Calculated properties

At the LAK on r²SCAN geometries level, an O atom (bonded to 2 In and 1 Zn; 2.52 Å from the defect) at an O vacancy holding two H (charge 0; as two H on metals; the missing O was bonded to 2 In and 1 Ga; nearest metals Ga at 1.7 Å, In at 2.0 Å, In at 2.4 Å, Ga at 3.3 Å and Zn at 3.8 Å) in low-density a-InGaZnO4 (ρ = 4.75 g/cm³) (remark: such values missed their lab check; a learned potential made the glass) shows a ¹⁷O quadrupole coupling constant (C_Q) of 4.81 MHz.